According to DFT-HSE06, a (001)-oriented surface of CaNiGa4 (space group Pmma, orthorhombic) (20.5 Å film) has a computed bandgap energy of 0.00 eV.
According to DFT-PBEsol, InAgAs2 (space group P-1) has a computed bandgap energy of 0.00 eV.
According to DFT-r2SCAN, a (101)-oriented surface of NaFeP (space group P4/nmm, tetragonal) (6.5 Å film) has a computed bandgap energy of 0.00 eV.
At the HISS level, a (100)-oriented surface of MgZn5O6 (space group C2/m, monoclinic) (12.8 Å film) shows a computed bandgap energy of 3.58 eV.